Simulation summary

With rev-vdW-DF2//r2SCAN+rVV10, we obtain for MoCl₅ adsorption on Si(100)-2×1 with a single F on each atom of every dimer (coverage 0.85 per nm², reacted: split into MoCl4 (on Si) and Cl (on Si), 1 Mo-Cl bond opened) (remark: not checked against measurements; other products may be lower) a ΔE_ads, reactive, from the gas phase (exothermic < 0) of -0.52 eV.
Calculations on ClF₃ on unpassivated, bare Ni(111) (coverage 1.20 per nm², reacted: split into Cl (on Ni) and 3 × F (on Ni), 3 Cl-F bonds opened) with vdW-DF2 (remark: the same calculation in r2SCAN+rVV10 missed its lab check) yield a ΔE_ads, reactive, from the gas phase (exothermic < 0) of -8.79 eV.
Calculations on SiMe3(OH) adsorbed on bare monoclinic ZrO2(-111) (coverage 0.75 per nm², reacted: split into SiC3H9O (on Zr) and H (on O), 1 O-H bond opened) with HSE06-D3//r2SCAN+rVV10 (remark: not checked against measurements; other products may be lower) yield a ΔE_ads, reactive, from the gas phase (exothermic < 0) of -2.26 eV.
Calculations on Zr(NEtMe)4 adsorbed on GaN(0001), with OH on three in four of the top Ga atoms and H2O on the rest (coverage 0.95 per nm², reacted: ZrC12H34N4 (with H2 from the surface, on O)) with ωB97M-V//r2SCAN+rVV10 (remark: not checked against measurements; the slab has an unscreened polarization field; the surface is metastable, as it has a lower form; other products may be lower) yield a ΔE_ads, reactive, from the gas phase (exothermic < 0) of -2.69 eV.
With ωB97M-V//r2SCAN+rVV10, we obtain for ClF₃/hydroxylated m-HfO₂(001), bridging OH density 7.6 nm⁻² (coverage 0.95 per nm², reacted: split into F2Cl (on Hf and O) and F (on Hf), 1 Cl-F bond opened) (remark: not checked against measurements; other products may be lower) a ΔE_ads, reactive, from the gas phase (exothermic < 0) of -2.68 eV.
Calculations on MoCl₅ adsorbed on amorphous Al₂O₃ with 7.2 F per nm² (coverage 0.90 per nm², reacted: split into MoCl4 (on Al and O) and Cl (on Al), 1 Mo-Cl bond opened) with RPBE-D3//r2SCAN+rVV10 (remark: not checked against measurements; one small patch, and a learned potential made the glass; the surface is metastable, as it has a lower form; other products may be lower) yield a ΔE_ads, reactive, from the gas phase (exothermic < 0) of -1.75 eV.